{"compound": "monoclinic In2BaO4", "space_group": "P21/c", "method": "DFT-HSE06", "lattice parameter a [Å]": 10.414, "b-axis lattice constant [Å]": 5.843, "length of lattice vector c [Å]": 14.478, "unit cell parameter beta [°]": 110.36}